Simulation summary

Y2In2Te3Se (space group R3m), gap: own, wavelength: 365, period: 100, width: 30, height: 150
functional: Meep, on r²SCAN with the gap of VASP's r²SCAN
extinction ratio of the wire-grid polariser at a wavelength of 365 nm: 43.8 dB
TM transmittance of the wire-grid polarizer at 365 nm: 61 %

nickel gallium germanide (Ni4GaGe3) (space group Pmc21, no. 26)
functional: Meep, on r²SCAN
extinction ratio of the wire-grid polariser at a wavelength of 365 nm: 25.7 dB
TM transmittance of the wire-grid polarizer at 365 nm: 66 %